According to r²SCAN, Si substituting for Mo at the coincidence interface of tetragonal MoSi2(110) with Ru(0001) (substituting on the most open Mo site, one antisite atom per 1.24 nm², matched at 7:19 surface cells, rotated by 4.2°, Ru strained by 1.6% and 1.3%) (remark: not checked against measurements; an idealized interface, with no sites tried inside the Ru; a lower structure may exist; a lower, rearranged form isn't counted) has an E_seg vs. substitutional solute in bulk MoSi2 (E_seg < 0: segregation favored) of -3.94 eV. According to r2SCAN+rVV10, Hf0.5Zr0.5O2:Yb (6.25 cat%) in the monoclinic P21/c phase with compensating V_O on 1.56% of sites (σ = 0, single SQS configuration, Hf15Zr15Yb2O63) has a mean BEC of Yb of 3.80 e, a mean BEC of Hf of 5.14 e, a mean BEC of Zr of 5.23 e and a mean BEC of O of -2.59 e. At the transition-state theory on rev-vdW-DF2//r2SCAN+rVV10 level, the reaction [C2H3O2]* + Hf(MeCp)2Me(OMe) → Me* + [C2H3O2]Hf(MeCp)2(OMe)* (Hf(MeCp)2Me(OMe) = methoxo(methyl)bis(methylcyclopentadienyl)hafnium) at a full inhibitor layer of acetic acid (bound by AcOH + OH* → C2H3O2* + H2O; 6.7 per nm²), less one molecule per cell, on amorphous HfO2 with 6.7 OH/nm² (supercell area 1.19 nm², p_gas = 10 Pa) (remark: not checked against measurements; one patch of a glass that a learned potential made; the product can fall back, so it assumes a further step that takes 1 s; with estimated vibrations) shows a log10 of the site-normalized net reaction rate in s⁻¹ at 150 °C, with competing channels neglected of -26.4, a log10 of the site-normalized net reaction rate in s⁻¹ at 250 °C, with competing channels neglected of -24.6 and a log10 of the site-normalized net reaction rate in s⁻¹ at 350 °C, with competing channels neglected of -23.4. According to ωB97M-V//ωB97X-D3(BJ), the gas-phase electron–RuCl3 collision process yielding the RuCl2⁺ fragment ion, a neutral Cl atom and 2 free electrons (remark: not checked against measurements) has a reaction threshold energy from thermochemistry at 0 K of 12.07 eV. At the r2SCAN+rVV10 level, the reaction Si3H8(g) + H* → SiH3* + Si2H6(g) (exchange with a surface group; the molecule's Si atom gives one of its own H atoms to the leaving group, and takes the surface's) at a surface Si atom on H-terminated Si(001)-(2×1) under −3.0% in-plane strain (lateral cell area of 2.22 nm²) (remark: not checked against measurements; a higher saddle may lie on the way; a lower path may exist) shows an activation energy with respect to the adsorbed reactant of 1.92 eV, a transition state energy with respect to the isolated reactants of 1.54 eV, a reverse barrier from the adsorbed products of 2.04 eV and a maximum uphill energy along the full pathway through desorption, from any state to any later one of 1.92 eV. According to LAK on r2SCAN geometries, an In atom (bonded to 5 O; 3.12 Å from the defect) at interstitial H (charge -1; as a hydroxyl; nearest metals Zn at 2.4 Å, Ga at 2.4 Å, Zn at 2.5 Å, In at 2.7 Å and In at 2.8 Å) in non-crystalline InGaZnO4 (remark: such values missed their lab check, which had only other elements; a learned potential made the glass; metals trap two of the electrons, and in HSE06 such forms are almost never as stable as charge +1) has a QCC C_Q for In-115 of 186 MHz. According to PBEsol + Boltzmann transport with electron-phonon scattering, CsCl-type HgCa (remark: the same calculation in r2SCAN missed its lab check on Hall coefficients for a constant mean free path) has a normal Hall coefficient at 295 K (low field, negative for n-type conduction) of 0.243 ×10⁻¹⁰ m³/C and a Hall mobility limited by electron-phonon scattering at T = 295 K of 2.2 cm²/(V s). At the HSE06 level, substitutional sulfur on the carbon site (S_C) in β-silicon carbide (lowest-energy configuration for each charge state) (remark: not checked against measurements) shows a relaxation volume in charge state +2 with the Fermi level at the valence band maximum of 9.4 Å3, an Ω_rel for q = +2 with EF at the conduction-band minimum of 8.6 Å3, a sensitivity of the defect formation energy to biaxial tensile strain in the (001) plane, charge state +2, electron chemical potential at the VBM of -181 meV/% and a first derivative of the defect formation energy with respect to tensile strain, [110] uniaxial stress, q = +2, Fermi level pinned at the top of the valence band of -96 meV/%. According to HSE06 on r2SCAN+rVV10 geometries, antipolar orthorhombic (Pbca) Hf0.5Zr0.5O2 co-doped with 6.25 cat.% Lu and 6.25 cat.% Ta (σ = 0, single SQS configuration, Hf14Zr14Lu2Ta2O64) (remark: not checked against measurements) has a ΔE relative to the polar Pca2_1 phase of -10.5 meV per formula unit. According to rev-vdW-DF2, RuI2 on CsCl-structured RuSi(110), mixed Ru/Si termination has a smallest bond length between Ru of the adsorbate and Si of the surface of 2.29 Å, a nearest-neighbour distance from adsorbate Ru to surface Ru of 2.84 Å, a smallest bond length between I of the adsorbate and Ru of the surface of 2.77 Å and a d(Ru–I) in the adsorbate of 2.60 Å. According to GGA-PBEsol, (Mg, Si)-codoped w-Al0.67Sc0.33N with Mg on 4.17% and Si on 4.17% of cation sites (σ = 0, single SQS configuration, Al28Sc16Si2Mg2N48) has a piezoelectrically stiffened longitudinal sound velocity along the c axis of 8.39 km s⁻¹. At the r2SCAN+rVV10 with PBEsol's Born charges and ε∞ level, anatase TiO2 with 1 La for Ti and 1 interstitial Li in 8 formula units (lowest arrangement found, stress-free, space group P1, the ideal anatase cell's axes a ≤ b, single domain at 0 K and fixed strain) (remark: this method missed its lab check; the cell is polar, so this may be a frozen ferroelectric's response) shows an average total (electronic + ionic) dielectric constant of 34.8, a static dielectric constant along a of 31.8, a static κ along the b axis of 49.1 and a static dielectric tensor component εcc of 23.6.